Computed values

At the SCC-DFTB (tight binding) level, 4H hexagonal silver (uniaxially strained by +0.75% along [1-100]) (remark: without LO-TO splitting) shows an ω_max(Γ) of 105 1/cm. At the PET-OMat-S (machine-learned potential) level, Ge7C (P3m1) (remark: without LO-TO splitting) shows an ω_max(Γ) of 574 1/cm. At the MACE-MPA-0+D3(BJ) (machine-learned potential) level, a 2D slab of GaTe (gallium telluride) (ε_biax = +0.75% in plane) (remark: without LO-TO splitting) shows an ω_max(Γ) of 246 1/cm. At the PET-MAD-S 1.6+D3(BJ) (machine-learned potential) level, WMoSe4 (P-6m2) (+1.5% biaxial strain in the (0001) plane) (remark: without LO-TO splitting) shows an ω_max(Γ) of 349 1/cm.